Calculations on a surface Hf atom (bonded to 6 O, and to N of the adsorbate; 1.4 Å below the adsorbate-free surface's top heavy atom) beside intact adsorbed Hf(NMe2)4 on a-HfO2 with OH coverage of 6.7 nm⁻² (surface concentration Γ = 0.84 nm⁻²) with PBEsol ΔSCF on r²SCAN+rVV10 geometries (remark: its lab check passed, but had no case like this; one small patch, and a learned potential made the glass; at best metastable, as a reacted form is lower; a bond of the surface opens; less sure for a transition metal in a compound) yield a core-level Hf 4f7/2 binding-energy shift (relative to the substrate's own line) of 0.48 eV.